First-principles data

crystal, case, theory, remark, "shortest O–Hf distance between the molecule and the surface (O in the molecule, Hf in the surface) [angstrom]", "shortest H–O distance between the molecule and the surface (H in the molecule, O in the surface) [angstrom]", adsorption-induced elongation of the molecule's longest-stretched O-H bond [%], net Bader charge of the adsorbed molecule [e]
amorphous HfO2 with 6.7 OH per nm², "H2O adsorbed on a full inhibitor layer of CF3COOH (bound by CF3COOH + OH* → C2O2F3* + H2O; 4.2 per nm²), 1.19 nm² cell", r2SCAN+rVV10, one patch of a glass that a learned potential made, 2.30, 1.74, 3, 0.01